Simulation summary

Crystal  Symmetry  Case  Method  Surface energy σ [J m-2]
BaO5PdSm2  P4/mbm  (201) surface plane  r²SCAN  1.5
PtTa2  P4/nmm  (001) surface plane  r²SCAN  2.0
NiRaSi  P4/nmm  (001) surface plane, NM calculation  r²SCAN  0.3
NiS2  C2/c  (112) surface, no spin  r2SCAN+rVV10  0.6
GaPd2Pt3  C2/m  (001) surface plane  r²SCAN  1.3
BaSiZn  P6_3/mmc  (10-13) surface plane  PBE  0.7
FTl  Pbcm  (201) surface plane  r2SCAN+rVV10  0.3
FOSc  Fdd2  (110) surface plane  r²SCAN  0.9